Calculated properties

[RPA@PBEsol] VCoNi (Imm2) (remark: doubtful: it includes the strain energy of another functional's geometry): mixing energy relative to VNi2 and VCo2 in the Immm structure = 40.3 meV per atom